Crystal	Space group	Method	Remark	CBM effective mass [m₀]
ordered Ca₀.₇₅Sr₀.₂₅O	No. 65	optPBE-vdW	doubtful	0.58
BaCaZnBi₂	No. 36	r2SCAN meta-GGA	-	0.26
Li2ZnSnSTe3	Cm	HISS	-	0.26
PbCd₃S₂Te₂	No. 156	HSE06 hybrid DFT	-	0.23
Pb3Sn2Se4Te	R3m	HISS	-	0.18
Si₃CO₈	No. 1	GGA-PBEsol	-	0.60
LaInCN₂O₂	No. 156	GGA-PBEsol	-	0.75
Ca₂Sc₃GaTe₈	No. 6	GGA-PBEsol	-	0.55
Hg₂SnGeP₄	No. 82	HSE06 hybrid DFT	-	0.04
ZnYGaSe₂STe	No. 1	PBEsol+U	-	0.49
Cd₄TaNbN₆	No. 5	DFT-LDA	-	0.48
Ba₃S₂Te	No. 164	AM05	-	0.42
KCdCl₂Br	No. 123	rSCAN	-	0.25
Tl3VSeS3	R3m	r2SCAN meta-GGA	doubtful	1.31
Be₂Si₂P₃Sb	No. 5	optB88-vdW	-	0.30
ordered Ga₀.₈Al₀.₂As	No. 82	r2SCAN meta-GGA	-	0.07